Calculated properties

Compound	Case	Method	Remark	Isotropic hyperfine constant a(²⁹Si) [MHz]	Silicon-29 dipolar hyperfine coupling constant (A∥ − A_iso)/2 [MHz]
elemental silicon-I	C-In pair (C_Si–In_Si), charge 0, spin 1/2, about Cs symmetry, nucleus: Si with 3 Si at 2.32 to 2.34 Å and 1 In at 2.61 Å, with the most spin, mean of 2 alike	r2SCAN on HSE06 geometries	the cell is far too small for this state; the isotropic part lacks core polarization	-16.6	-8.88